First-principles data

Br transfer from adsorbed SiBr3Cl to the Si/Ti-terminated C54-TiSi2(131) surface (unit cell with a < b < c) to give SiBr2Cl* and Br* was studied in r2SCAN+rVV10//rev-vdW-DF2 (remark: the same calculation in rev-vdW-DF2 missed its lab check; it probably has a faster way to split; no saddle, as the path falls straight to the products; a reactant or product has no intact minimum), where its E_max(proposed path) − E(gas-phase reactant) equals -0.98 eV. Within LAK on r2SCAN geometries, Fd-3m Ge_(1−x)Al_x with x = 0.781% (3.4×10²⁰ substitutional Al atoms per cm³) (neutral dopants in a periodic supercell, undoped r2SCAN lattice parameters, without SOC, CBM taken at L) (remark: the same calculation in HSE06 missed its lab check) is found to have a calculated ΔEg (undoped host, same hole density, jellium background) of 0.002 eV, a blue shift of the absorption edge of the undoped host at the same hole concentration in jellium of 0.408 eV, a m*_opt (undoped host + jellium, same hole concentration) of 0.279 m_e and a bare plasma energy of the undoped host with the same number of holes in jellium of 1.30 eV. The 11 O atoms (those within 4 Å of the defect) at interstitial H (charge -1; as H on metal; nearest metals In at 1.7 Å, Ga at 2.4 Å, In at 2.6 Å, In at 3.1 Å and In at 3.2 Å) in a-InGaZnO4 was studied in DFT-r2SCAN (remark: not checked against measurements; a learned potential made the glass; usually not the lowest form at this charge; without the cell's charged background, about 0.2 eV higher per unit of positive charge), where its site-averaged initial-state O 1s CLBE shift relative to the same sites without the defect equals -0.23 eV. Within transition-state theory on rev-vdW-DF2//r2SCAN+rVV10, the reaction [C4H9S]* + HfCpCl3 → Cl* + [C4H9S]Hf(C5H5)Cl2 (HfCpCl3 = trichloro(cyclopentadienyl)hafnium) at a full inhibitor layer of butanethiol (bound by BuSH → C4H9S* + ½ H2; 5.7 per nm²) on clean Ru(0001) surface (1.57 nm² periodic slab, gas held at 10 Pa) (remark: not checked against measurements; from a constrained structure, not a true saddle; with estimated vibrations) is found to have an Ea(from adsorbed state, 250 °C) in the Arrhenius rate law of 4.55 eV, a log10 of the surface reaction rate constant relative to the adsorbed state, k in s⁻¹, T = 250 °C of -31.9 and a log10 of the reaction probability per surface collision at 250 °C of -46.5. the gas-phase dissociative electron attachment e⁻ + WF5(SMe) → WF5⁻ + SMe was studied in PBE0-D3(BJ)//ωB97X-D3(BJ) (remark: not checked against measurements), where its Eth (thermochemical, 0 K) equals 0.09 eV. Within one-shot HSE06 on r2SCAN+rVV10 orbitals and geometries, a Pca2_1 HfO2 (101) slab in vacuum (10 cation layers) (polar axis along c, clean surfaces) (remark: not checked against measurements; includes the effect of the field from its faces' net charge; it may have no barrier to the lower form; only metastable) is found to have a slab energy in excess of the bulk crystal divided by the total area of both surfaces of 2.024 J/m² and an energy measured from that of the bulk P21/c monoclinic structure of 531.6 meV per cation. Within CCSD(T)//ωB97X-D3(BJ), the gas-phase EI fragmentation pathway ScCl2(NCO) + e⁻ → ScCl(NCO) + Cl⁺ + 2e⁻ (remark: not checked against measurements) is found to have an Eth (thermochemical, 0 K) of 18.43 eV. the complexation reaction [Zn(HO2)2(H2O)3] + HO2⁻ → [Zn(HO2)3(H2O)2]⁻ + H2O in water (ligand, in any protonation state: peroxide) was studied in r2SCAN-D4/SMD//B3LYP-D4 with no outer waters (remark: the same calculation in ωB97M-V/SMD missed its lab check; the method's mean absolute error on like measurements is 8.8 log units), where its base-10 logarithm of the binding constant K at 25 °C equals 8.6. Within ωB97M-V//PBE0-D3(BJ), the gas-phase reaction HCHO → CO + H2 (remark: not checked against measurements) is found to have a heat of reaction, ΔH, at 298 K of 0.8 kJ/mol. Within harmonic transition-state theory on rev-vdW-DF2, the F-transfer step from adsorbed CF3 to the Mo(110) surface, CF3* → CF2* + F* (remark: this method missed its lab check on barriers; further bonds break past the saddle) is found to have a log10(k1/s⁻¹), forward step, T = 200 °C of 12.3, a log10(k1/s⁻¹), forward step, T = 300 °C of 12.5, a log10(k1/s⁻¹), forward step, T = 400 °C of 12.6 and a lg(k_rev/s⁻¹) at 300 °C, site-normalised, unit coverages of 2.6. The etch step (*O)3Si(CF3) + HF(g) + H2O(g) → (*O)2SiF(CF3) + *OH + H2O(g) (HF breaking the Si-O back bond, with H2O as the proton's relay) on low-cristobalite SiO2(101) carrying 4.9 single silanol (≡Si–OH) sites per nm² (supercell cross-section 1.63 nm²) was studied in HSE06-D3(BJ)//r2SCAN+rVV10, where its calculated electronic gap of the starting thin slab model, counting surface states equals 7.87 eV, its HOMO level of the slab before the etch step (E_vac = 0) equals -9.34 eV, its position of the slab's lowest empty level prior to reaction, with the vacuum level set to zero equals -1.47 eV, its calculated thin-slab band gap including surface states after the reaction step and removal of any gaseous product equals 7.45 eV, its highest occupied eigenvalue of the reacted slab, referenced to the vacuum level, with no gas-phase products present equals -8.73 eV and its lowest unoccupied eigenvalue of the reacted slab, referenced to the vacuum level, with no gas-phase products present equals -1.28 eV. An O atom (neighbours In at 2.02 Å (which has 4 O), In at 2.08 Å (6 O), Zn at 2.14 Å (5 O)) in amorphous multicomponent oxide with In, Ga and Zn cations in a mole ratio of 2:1:2 (defect-free, melt-quenched sample 2, broadened by 1 eV, energy scale aligned to the experimental peak of ZnO) was studied in LAK with a full core hole on r2SCAN geometries (remark: not checked against measurements; a learned potential made the glass), where its O K-edge XANES peak height (absolute cross section, peak 1 of 3) equals 0.76 Mb, its O K-edge absorption cross section at the 2nd of 3 peaks equals 0.66 Mb and its O K-edge XANES peak cross-section (peak 3 of 3) equals 0.68 Mb.